DFT results

LaFeRhSi2 (P4/nmm) by r2SCAN -> γ (most stable face and termination) 0.95 J/m^2
GdCuGa2 (Cmcm) by BEEF-vdW -> γ (most stable face and termination) 0.93 J/m^2
Y3GaSi3 (Cmcm) by r2SCAN -> γ (most stable face and termination) 0.99 J/m^2
TiAs (titanium arsenide) (P63/mmc) by r2SCAN -> γ (most stable face and termination) 1.16 J/m^2
SrNi4As2 (P42/mnm) by r2SCAN -> γ (most stable face and termination) 0.86 J/m^2
Zr2PbC (P63/mmc) by r2SCAN -> γ (most stable face and termination) 0.86 J/m^2, Φ (lowest-energy face, lowest-energy termination) 4.87 eV
Ti3NbIr2 (Cmmm) by r2SCAN -> γ (most stable face and termination) 2.12 J/m^2, Φ (lowest-energy face, lowest-energy termination) 4.30 eV
Sr4PdCd3 (P4/mmm) by r2SCAN+rVV10 -> γ (most stable face and termination) 0.65 J/m^2
TiTa6W5 (Immm) by r2SCAN -> γ (most stable face and termination) 2.54 J/m^2, Φ (lowest-energy face, lowest-energy termination) 4.66 eV
BaPtGe (P213) by r2SCAN+rVV10 -> γ (most stable face and termination) 0.91 J/m^2
MnFeSn4 (I422) by r2SCAN -> γ (most stable face and termination) 0.57 J/m^2, Φ (lowest-energy face, lowest-energy termination) 4.48 eV
Sc5Zr4N10 (C2/m) by r2SCAN -> γ (most stable face and termination) 1.31 J/m^2, Φ (lowest-energy face, lowest-energy termination) 2.84 eV
U2PdC2 (I4/mmm) by r2SCAN+rVV10 -> γ (most stable face and termination) 1.59 J/m^2, Φ (lowest-energy face, lowest-energy termination) 3.03 eV
BaPt (P63/mmc) by r2SCAN+rVV10 -> γ (most stable face and termination) 0.66 J/m^2, Φ (lowest-energy face, lowest-energy termination) 2.45 eV
η-AuSn4 (Ccce) by r2SCAN -> γ (most stable face and termination) 0.39 J/m^2, Φ (lowest-energy face, lowest-energy termination) 4.07 eV
Rh5GeSi2 (Pbam) by r2SCAN -> γ (most stable face and termination) 1.57 J/m^2, Φ (lowest-energy face, lowest-energy termination) 4.79 eV